Computed values

| compound | symmetry | case | theory | result |
|---|---|---|---|---|
| ErZnAsO | P4/nmm | electrons | r²SCAN with spin–orbit coupling | thermopower at 600 K for a doping level of 1e+18 cm⁻³ -722 μV K⁻¹; thermopower at 600 K for a doping level of 1e+19 cm⁻³ -524 μV K⁻¹; thermopower at 600 K for a doping level of 1e+20 cm⁻³ -328 μV K⁻¹; thermopower at 600 K for a doping level of 1e+21 cm⁻³ -152 μV K⁻¹ |
| Ba3Nb6Si4O26 | P-62m, #189 | electrons as charge carriers | HSE06 with spin–orbit coupling | thermopower at 600 K for a doping level of 1e+18 cm⁻³ -674 μV K⁻¹; thermopower at 600 K for a doping level of 1e+19 cm⁻³ -475 μV K⁻¹; thermopower at 600 K for a doping level of 1e+20 cm⁻³ -276 μV K⁻¹; thermopower at 600 K for a doping level of 1e+21 cm⁻³ -74 μV K⁻¹ |
| Zr3GeO8 | I-42m | electrons | r²SCAN with spin–orbit coupling | thermopower at 600 K for a doping level of 1e+18 cm⁻³ -768 μV K⁻¹; thermopower at 600 K for a doping level of 1e+19 cm⁻³ -569 μV K⁻¹; thermopower at 600 K for a doping level of 1e+20 cm⁻³ -373 μV K⁻¹; thermopower at 600 K for a doping level of 1e+21 cm⁻³ -189 μV K⁻¹ |
| Ba7In2Se6F8 | C2/m | electrons | r²SCAN with spin–orbit coupling | thermopower at 600 K for a doping level of 1e+18 cm⁻³ -522 μV K⁻¹; thermopower at 600 K for a doping level of 1e+19 cm⁻³ -325 μV K⁻¹; thermopower at 600 K for a doping level of 1e+20 cm⁻³ -140 μV K⁻¹ |